Computed values

formula & symmetry & system & method & remark & result \\
\hline
gallium substituting for aluminum near the interface of amorphous Al$_2$O$_3$ on amorphous InGa$_3$Zn$_2$O$_8$ & - & 0.3 Å from interface 2 in a-Al$_2$O$_3$, coordinated by 4 O & r2SCAN & one site in one model; involves a charge at which the stack's own anions bond to each other; the same calculation in HSE06 missed its lab check & disproportionation energy U_eff for 2 D^q → D^(q+1) + D^(q−1), q = +1 -0.08 eV \\
extra nickel atom in amorphous SiOₓ where x = 1.5 & - & charge state +1, E$_F$ at midgap, averaged over the lowest-energy site of each cell & r2SCAN+rVV10 on r2SCAN geometries & not checked against measurements; the glass is a bond-switching model & solution energy with bulk nickel as the reference state 2.69 eV; solution energy referenced to the isolated Ni atom -2.16 eV \\
hexagonal Ti$_5$Si$_3$ & P6$_3$/mcm & interstitial chlorine atom, most favorable site, Cl 6-fold coordinated to Ti, μ_Cl referenced to HCl consumed and H$_2$ formed & r2SCAN & not checked against measurements & solution energy without ZPE correction -0.78 eV; dissolution energy including zero-point vibrational energy -0.77 eV \\
a-In-Zn-O (cation ratio In:Zn = 1:2) & - & O atom (neighbours Zn at 1.97 Å (which has 4 O), Zn at 2.07 Å (5 O), In at 2.08 Å (5 O), In at 2.29 Å (5 O); 2.93 Å from the defect) at an O vacancy (charge 0; the missing O was bonded to 1 In and 3 Zn; nearest metals Zn at 1.7 Å, Zn at 1.8 Å, In at 2.2 Å, Zn at 2.7 Å and In at 3.0 Å) & r2SCAN & not checked against measurements; a learned potential made the glass; it may ionize in a larger cell; includes a lasting rearrangement of the glass; with the core hole its sign may differ & O 1s XPS binding energy shift (initial-state approximation) referenced to the mean of all O sites in the defect-free film -0.01 eV; initial-state ΔBE(O 1s) vs. the same atom without the defect -0.38 eV \\
non-crystalline HfOF$_2$ & - & reaction Hf* + 4 F* + 4 C2H6(g) → Hf vacancy + Hf(C2H5)4(g) + 4 HF(g) at a top Hf atom (originally bonded to 6 F), 1.39 nm² slab cell & rev-vdW-DF2//r2SCAN+rVV10 & r2SCAN+rVV10 missed its lab check on which materials etch; one site of one small amorphous model & energy change of the overall reaction per etched atom 12.15 eV \\
hydroxylated anatase TiO$_2$(001) surface (4.7 terminal OH/nm²) & - & N atom (bonded to 2 C and Hf; one of 2 alike) of intact adsorbed Hf(NMe2)4, adsorbed at an areal density of 0.78/nm² & PBEsol ΔSCF on r2SCAN+rVV10 geometries & not checked against measurements; the real surface's full reconstruction is left out; at best metastable, as a reacted form is lower & N 1s XPS chemical shift vs. N bonded to 2 C and one Hf in gaseous tetrakis(dimethylamido)hafnium -0.05 eV \\
reaction H2* → 2 H* on Ni-terminated δ-Ni2Si(100) (axes b < a < c) precovered with 13.4 Si per nm² & - & slab cell with a surface area of 1.05 nm² & optB88-vdW//rev-vdW-DF2 & not checked against measurements; the surface itself rearranges & energy of reaction with all species adsorbed separately -1.16 eV \\
splitting of CHNH* into CH* + NH* on the mixed aluminum/ruthenium-terminated RuAl(110) surface & - & - & optB88-vdW//rev-vdW-DF2 & the same calculation in rev-vdW-DF2 missed its lab check & activation energy (E$_a$) relative to the adsorbed reactant state 0.82 eV \\
bare (100)-oriented TiC surface & - & ordered monolayer of the carboxylic acid C13H26O2 (R-COOH → RCOO* + ½ H2, R = dodecyl) & optB88-vdW on rev-vdW-DF2 geometries & not checked against measurements; a small difference, which magnifies errors & differential reaction energy per molecule from 3.57 to 4.29 molecules/nm² (negative = favorable) -2.7 eV; differential reaction energy per molecule from 4.29 to 5.36 molecules/nm² (negative = favorable) -2.1 eV \\
a-In-Ga-O (cation ratio In:Ga = 1:2) & - & O atom (bonded to 2 In and 1 Ga; 2.36 Å from the defect) at interstitial H (charge -1; as a hydroxyl; nearest metals Ga at 2.3 Å, In at 2.5 Å, In at 2.5 Å, In at 2.8 Å and Ga at 3.1 Å) & LAK on r2SCAN geometries & such values missed their lab check; a learned potential made the glass; metals trap two of the electrons, and in HSE06 such forms are almost never as stable as charge +1; includes a lasting rearrangement of the glass & nuclear quadrupole coupling constant C_Q of ¹⁷O 4.53 MHz \\
reaction of the H$_2$F$_3$⁻ anion with Si(CH$_3$)$_3$–NHSiH$_3$ (model compound for SiCN) that cleaves the Si–N linkage in water & - & with 3 extra water molecules treated explicitly, 1 mol L⁻¹ etchant, direct pathway involving no adduct & B3LYP-D4/C-PCM & this method missed its lab check; ωB97M-V's Si-N barriers are far below those from measured etch rates & ΔG(lower → upper point) at T = 25 °C using the barrier-determining pair from ωB97M-V 61.2 kJ/mol \\
a-In-Ga-O (cation ratio In:Ga = 1:1) & - & In atom (bonded to 5 O; 2.58 Å from the defect) at interstitial H (charge -1; as a hydroxyl; nearest metals Ga at 2.3 Å, Ga at 2.6 Å, In at 2.6 Å, Ga at 2.7 Å and In at 2.7 Å) & LAK on r2SCAN geometries & such values missed their lab check, which had only other elements; a learned potential made the glass; metals trap two of the electrons, and in HSE06 such forms are almost never as stable as charge +1; includes a lasting rearrangement of the glass & indium-115 quadrupolar coupling C_Q -178 MHz \\
fluorinated ($\bar{1}$11) face of monoclinic-phase HfO$_2$ carrying 18.3 fluorine atoms per square nanometer & - & surface Hf atom (bonded to 3 O and 4 F, and to F of the adsorbate; 2.2 Å below the adsorbate-free surface's top heavy atom) beside intact adsorbed MoF6, adsorbed at an areal density of 0.76/nm² & HSE06 ΔSCF on r2SCAN+rVV10 geometries & its lab check passed, but had no case like this; the surface is metastable, as it has a lower form; a bond of the surface opens; less sure for a transition metal in a compound & Hf 4f7/2 BE shift from the substrate signal 1.14 eV \\
alpha-Al$_2$O$_3$ & - & fluorine–calcium defect pair (F$_{O}$–Ca$_{Al}$), charge +1, spin 1/2, about C1 symmetry, nucleus: O with 4 Al at 1.87 to 2.17 Å and 1 O at 2.12 Å, with the most spin & PBEsol on HSE06 geometries & - & isotropic hyperfine parameter a for ¹⁷O -35.5 MHz; A$_{dip}$(¹⁷O) (A∥ = A$_{iso}$ + 2A_dip) -62.4 MHz; electric quadrupole interaction constant eQV_zz/h of O-17 -5.95 MHz; atomic spin population (Voronoi partitioning) 0.388 electrons \\
Si$_{30}$B$_8$O$_{72}$ glass (a borosilicate with cation ratio B:Si = 4:15) & - & reaction B-O + HCl → B-Cl + H-O of one molecule with one B-O bond, at one 1.36 Å bond of the attacked BO3 unit, selected for low transition-state energy, the leaving O bridging 1 B and 1 Si at an angle of 138° & r2SCAN+rVV10 & the glass is a bond-switching model & ΔZPE of the pre-reaction complex (vs. free molecule + bare glass) 0.04 eV \\
diamond-cubic Ge & Fd-3m & Mn on Ge's site, at the measured lattice, charge -1, spin 2, about Cs symmetry & PBEsol on HSE06 geometries & - & combined contribution of all germanium atoms to the net spin magnetisation 0.07 electrons; combined contribution of all manganese atoms to the net spin magnetisation 3.93 electrons \\
m-ZrO$_2$ & - & fluorine–aluminum defect pair (F$_{i}$–Al$_{Zr}$), charge -1, spin 1/2, about C1 symmetry, nucleus: Zr with 7 O at 2.09 to 2.29 Å and 1 F at 2.15 Å, 2.21 Å from the atom with the most spin & DD-PBE0 on HSE06 geometries & this charge is never the stable one; the isotropic part is numerically unsure by about 3 MHz; the isotropic part lacks core polarization & isotropic hyperfine parameter a for zirconium-91 12.7 MHz \\
reaction Rh(MeCp)(chd)* → Rh(MeCp)* + chd* on Rh(100) & - & chd: 1,3-cyclohexadiene & optB88-vdW//rev-vdW-DF2 & the same calculation in rev-vdW-DF2 missed its lab check; the path may rise further; only an estimate, as no saddle converged & transition-state energy relative to the gas-phase reactant -1.17 eV \\
Si & Fd$\bar{3}$m & ordered substitutional alloy with B occupying 1/16 of the Si sites, Si$_{15}$B (F$\bar{4}$3m), uncharged cell & r2SCAN & good to about 1 Å³ & solute-induced change in volume ΔV per atom of boron, referenced to the pure matrix -17.4 Å3 \\
carbon vacancy close to the interface between a SiO$_2$ overlayer and 4H-SiC(1$\bar{1}$00) & - & 0.2 Å into the 4H-SiC from interface 2, at a site bonded to 1 O + 3 Si, Fermi level at the VBM of 4H-SiC, against graphite & r2SCAN & one site in one model; the defect moves or rebonds away from this site; not checked against measurements & E$_{form}$(q = +2) -2.11 eV \\
a Ge dangling bond (backed by three Ge) near the interface of SiO2 on Ge(001) & - & 1.1 Å into the Ge from interface 2, total charge 0, reaction: Ge-H → bare Ge + H in a nearby bond & RPBE & one path at one site in one model; not checked against measurements & E$_a$ (forward) 1.57 eV \\
bare, unpassivated (001) surface of the C54 polymorph of TiSi$_2$ & - & surface Ti atom (bonded to H and 8 Si, and to Si of the adsorbate; level with the adsorbate-free surface's top heavy atom) beside intact adsorbed SiH2, adsorbed at an areal density of 0.64/nm² & RPBE ΔSCF on r2SCAN+rVV10 geometries & its lab check passed, but had no case like this; the thin slab distorts; the surface is metastable, as it has a lower form; its calibration, in a metal, may not carry over & E$_B$(Ti 2p3/2) (E$_F$ = 0, calibrated to one experimental line) 453.77 eV \\
amorphous In-Zn oxide (In:Zn = 2:1) & - & O atom (bonded to 2 In and 2 Zn; 2.94 Å from the defect) at an O vacancy holding two H (charge 0; as two H on metals; the missing O was bonded to 3 In and 1 Zn; nearest metals In at 2.0 Å, In at 2.1 Å, In at 2.4 Å, Zn at 2.7 Å and In at 3.3 Å) & HSE06 on r2SCAN geometries & such values missed their lab check; a learned potential made the glass & nuclear quadrupole coupling constant C_Q of ¹⁷O -3.22 MHz \\
an O vacancy near the interface of monoclinic HfO2(001) on amorphous SiO2 & - & 6.0 Å into the amorphous SiO2 from interface 1, total charge 0, reaction: Si-Si + HCl → Si-Cl + H-Si & HISS & one path at one site in one model; the reactants have a lower arrangement; not checked against measurements & E$_a$ (forward) 1.43 eV; energy of reaction (final minus initial state) -0.72 eV \\
single quintuple layer of AlInS$_3$ in the α-In$_2$Se$_3$ type with S-Al-S-In-S atomic sheets from the bottom & - & initialized polar with the tetrahedrally coordinated metal underneath the octahedrally coordinated one, then relaxed & r2SCAN & not checked against measurements; another form is lower than the polar one & valence band edge E$_v$ relative to the vacuum above the top surface -7.220 eV; vacuum-aligned CBM (top-side vacuum reference) -5.130 eV \\
NbN & Fm-3m & in compression along [110], other stresses relaxed & r2SCAN & in r2SCAN the structure is unstable, or nearly so, even before it's strained & transverse strain ε_[001] under an applied compressive strain of 0.8% 0.0 %; transverse strain ε_[001] under an applied compressive strain of 2% 0.1 %; transverse strain ε_[001] under an applied compressive strain of 4% 0.1 %; transverse strain ε_[001] under an applied compressive strain of 5% 0.0 %; transverse strain ε_[001] under an applied compressive strain of 6% -0.1 %; transverse strain ε_[001] under an applied compressive strain of 6.5% -0.1 % \\
zinc-blende GeSi & F$\bar{4}$3m & interstitial carbon atom, ordered cell, 1 × 10²⁰ defects per cm³, each with charge +1 and 1 unpaired spin, no phonon scattering by free carriers & PBEsol (partly with r2SCAN force constants) + T-matrix and Boltzmann transport & the same calculation in r2SCAN missed its lab check on dopants that give free carriers; leaves out scattering by the defect's spin or reorientation; from a small supercell, whose images affect the defect strongly; the real, disordered material conducts heat much less well & phonon thermal conductivity k$_{ph}$ at 300 K for a Casimir length of 20 nm 7.04 W/(m·K); phonon thermal conductivity k$_{ph}$ at 300 K for a Casimir length of 100 nm 13.3 W/(m·K); phonon thermal conductivity k$_{ph}$ at 300 K for a Casimir length of 1000 nm 21.3 W/(m·K) \\
cubic BAs & F-43m & interstitial P, charge +1, no free-carrier scattering, 1e20 defects/cm³ & HSE06 (partly with r2SCAN force constants) + T-matrix and Boltzmann transport & the same calculation in r2SCAN missed its lab check on dopants that give free carriers; from a small supercell, whose images affect the defect strongly & mean phonon-defect scattering rate τ⁻¹ at 1.5 THz from the force-constant perturbation V$_K$ alone 27 ns⁻¹; mean phonon-defect scattering rate τ⁻¹ at 2 THz from the force-constant perturbation V$_K$ alone 270 ns⁻¹; mean phonon-defect scattering rate τ⁻¹ at 3 THz from the force-constant perturbation V$_K$ alone 70 ns⁻¹; mean phonon-defect scattering rate τ⁻¹ at 4 THz from the force-constant perturbation V$_K$ alone 76 ns⁻¹; mean phonon-defect scattering rate τ⁻¹ at 6 THz from the force-constant perturbation V$_K$ alone 81 ns⁻¹; mean phonon-defect scattering rate τ⁻¹ at 8 THz from the force-constant perturbation V$_K$ alone 76 ns⁻¹ \\
4H-SiC & P63mc & Si on C's site next to interstitial O, 4H polytype, charge +1, spin 1/2, on the quasi-cubic site of C, about C1 symmetry, nucleus: Si with 4 C at 1.87 to 1.89 Å, 4.63 Å from the atom with the most spin & HSE06 & this charge is never the stable one; the isotropic part lacks core polarization & weakest principal silicon-29 hyperfine coupling -43.5 MHz; middle principal silicon-29 HFC value by magnitude -45.0 MHz; ²⁹Si A-tensor eigenvalue of greatest magnitude -65.4 MHz \\
a free-standing (010) film of 6 cation layers cut from polar orthorhombic (Pca21) Hf0.5Zr0.5O2 & - & polar axis c, Hf and Zr in alternate planes, with 2 × (O added as a peroxide) on each face per 27 Å² cell & one-shot HSE06 on r2SCAN+rVV10 orbitals and geometries & this method missed its lab check; the k-mesh can miss a band edge & ionization energy from the bulk VBM at the surface with the higher vacuum level 10.12 eV; bulk-based ionization potential (IP) of the surface with lower E$_{vac}$ 8.95 eV \\
bare Cu(100) & - & surface Cu atom (bonded to 8 Cu, and to Sn of the adsorbate; level with the adsorbate-free surface's top heavy atom; one of 2 alike) beside reacted Sn(NMe2)4 (split into C6H18N3Sn (on Cu) and C2H6N (on Cu)), coverage 0.99 per nm² & PBEsol ΔSCF on r2SCAN+rVV10 geometries & its lab check passed, but had no case like this; other products may be lower & E$_B$(Cu 2p3/2) (E$_F$ = 0, calibrated to one experimental line) 932.76 eV; Cu 2p3/2 BE shift from the substrate signal -0.05 eV \\
bcc Mo Σ11 (332)[1$\bar{1}$0] symmetric tilt grain boundary containing Au & - & solute swapped for a Mo atom 2.5 Å from the plane of the boundary, one per 0.93 nm² of boundary area & r2SCAN & this method missed its lab check & E$_{seg}$ relative to a substitutional site in bulk Mo (negative if bound) -0.99 eV \\